Computed values

Task: estimate the r2SCAN meta-GGA result for Ca3Ga3N5 (P-1).
Answer: modulus of rigidity 51 GPa and elastic modulus 132 GPa